Simulation summary

## AgCuB₂S₄ (space group #82), -1.2% biaxial strain parallel to (100)
DFT (PBEsol) results
remark: without LO-TO splitting
ω_max(Γ): 663 cm⁻¹